Simulation summary

When an O atom (bonded to 4 In and 1 Zn; to 3 In and 1 Zn without the defect; 3.89 Å from the defect) at an O vacancy with one H 2.2 Å away (charge -1; as H on metal; the missing O was bonded to 2 In and 1 Zn; the metals nearest to the vacant site are In at 1.6 Å, In at 1.8 Å, Zn at 2.3 Å, In at 3.2 Å and In at 3.3 Å) in amorphous In-Zn oxide (In:Zn = 1:1) is calculated with LAK on r²SCAN geometries (remark: such values missed their lab check; a learned potential made the glass; the structure isn't a minimum in HSE06; it may ionize in a larger cell; metals trap two of the electrons, and in HSE06 such forms are almost never as stable as charge +1; the sign means little, as η is near 1), the quadrupole coupling C_Q of ¹⁷O is -1.41 MHz. When an O atom (bonded to 4 In at 2.07 to 2.37 Å) in In-Ga-Zn oxide (amorphous, 10:1:1 metal atomic ratio) (defect-free, melt-quenched sample 5) is calculated with HSE06 on r²SCAN geometries (remark: such values missed their lab check; a learned potential made the glass), the quadrupole coupling C_Q of ¹⁷O is 2.10 MHz. When an O atom (bonded to 4 Zn; 3.11 Å from the defect) at an O vacancy holding one H (charge -1; as H on metal; the missing O was bonded to 1 Ga and 3 Zn; nearest metals Zn at 1.8 Å, Zn at 1.9 Å, Ga at 2.3 Å, Zn at 2.4 Å and Zn at 3.3 Å) in amorphous GaZnO_x (Ga/Zn = 1/2) is calculated with LAK on r²SCAN geometries (remark: such values missed their lab check; a learned potential made the glass; metals trap two of the electrons, and in HSE06 such forms are almost never as stable as charge +1; includes a lasting rearrangement of the glass), the quadrupole coupling C_Q of ¹⁷O is 2.73 MHz. We ran HSE06 on r²SCAN geometries on an O atom (bonded to 3 In and 1 Ga at 1.89 to 2.27 Å) in In-Ga-Zn oxide (amorphous, 3:1:1 metal atomic ratio) (defect-free, melt-quenched sample 5) (remark: such values missed their lab check; a learned potential made the glass; the sign means little, as η is near 1) and found that its quadrupole coupling C_Q of ¹⁷O is 3.32 MHz. We ran DFT (r2SCAN) on an O atom (bonded to 2 In and 1 Ga; 3.88 Å from the defect) at two interstitial H from a split H2 (charge 0; as one H on metal and a hydroxyl; the metals nearest to either H are Zn at 1.7 Å, Zn at 1.7 Å, Zn at 2.3 Å, Ga at 2.4 Å and Ga at 2.6 Å) in amorphous InGaZnO4 of low density (5.53 g/cm³) (remark: such values missed their lab check; a learned potential made the glass) and found that its quadrupole coupling C_Q of ¹⁷O is 5.82 MHz and its field-gradient asymmetry η is 0.19. When an O atom (bonded to 1 In, 2 Ga and 1 Zn; 3.05 Å from the defect) at interstitial H (charge +1; as a hydroxyl; nearest metals Zn at 2.3 Å, Zn at 2.4 Å, Zn at 2.5 Å, Zn at 2.6 Å and In at 2.8 Å) in In-Ga-Zn oxide (amorphous, 1:3:6 metal atomic ratio) is calculated with DFT (r2SCAN) (remark: such values missed their lab check; a learned potential made the glass; includes a lasting rearrangement of the glass), the quadrupole coupling C_Q of ¹⁷O is -2.59 MHz and the field-gradient asymmetry η is 0.80. When an O atom (bonded to 4 In; 2.98 Å from the defect) at an O vacancy with one H 2.5 Å away (charge -1; as H on metal; the missing O was bonded to 2 In, 1 Ga and 1 Zn; the metals nearest to the vacant site are In at 1.6 Å, Ga at 1.7 Å, Zn at 2.3 Å, In at 2.6 Å and In at 3.5 Å) in In-Ga-Zn oxide (amorphous, 2:3:1 metal atomic ratio) is calculated with HSE06 on r²SCAN geometries (remark: such values missed their lab check; a learned potential made the glass; metals trap two of the electrons, and in HSE06 such forms are almost never as stable as charge +1), the quadrupole coupling C_Q of ¹⁷O is -2.47 MHz. When an O atom (bonded to 3 In and 1 Zn at 2.05 to 2.32 Å) in In-Ga-Zn oxide (amorphous, 4:1:1 metal atomic ratio) (defect-free, melt-quenched sample 7) is calculated with HSE06 on r²SCAN geometries (remark: such values missed their lab check; a learned potential made the glass), the quadrupole coupling C_Q of ¹⁷O is -1.66 MHz. We ran LAK on r²SCAN geometries on an O atom (bonded to 1 In, 2 Ga and 1 Zn; 3.02 Å from the defect) at an O vacancy (charge 0; the missing O was bonded to 1 In and 2 Ga; nearest metals In at 1.2 Å, Ga at 1.6 Å, Ga at 3.2 Å, Ga at 3.3 Å and Ga at 3.4 Å) in In-Ga-Zn oxide (amorphous, 1:4:1 metal atomic ratio) (remark: such values missed their lab check; a learned potential made the glass; includes a lasting rearrangement of the glass) and found that its quadrupole coupling C_Q of ¹⁷O is -3.69 MHz. When an O atom (neighbours Ga at 1.92 Å (which has 5 O), In at 2.13 Å (6 O), In at 2.20 Å (5 O); 3.28 Å from the defect) at an O vacancy holding one H (charge -1; as H on metal; the missing O was bonded to 2 In and 2 Ga; nearest metals In at 1.8 Å, Ga at 2.0 Å, In at 2.1 Å, Ga at 2.5 Å and Ga at 3.7 Å) in amorphous In-Ga oxide (In:Ga = 1:2) is calculated with LAK on r²SCAN geometries (remark: such values missed their lab check; a learned potential made the glass; metals trap two of the electrons, and in HSE06 such forms are almost never as stable as charge +1), the quadrupole coupling C_Q of ¹⁷O is 4.83 MHz and the field-gradient asymmetry η is 0.43. We ran LAK on r²SCAN geometries on an O atom (bonded to 4 Zn; 3.30 Å from the defect) at an O vacancy (charge 0; the missing O was bonded to 4 Zn; nearest metals Zn at 1.5 Å, Zn at 1.5 Å, Zn at 1.9 Å, Zn at 2.4 Å and Zn at 3.4 Å) in amorphous GaZnO_x (Ga/Zn = 1/5) (remark: such values missed their lab check; a learned potential made the glass) and found that its quadrupole coupling C_Q of ¹⁷O is 2.31 MHz. When an O atom (bonded to 2 Ga and 2 Zn at 1.87 to 2.14 Å) in amorphous GaZnO_x (Ga/Zn = 2/1) (defect-free, melt-quenched sample 7) is calculated with DFT (r2SCAN) (remark: such values missed their lab check; a learned potential made the glass), the quadrupole coupling C_Q of ¹⁷O is 2.58 MHz and the field-gradient asymmetry η is 0.17.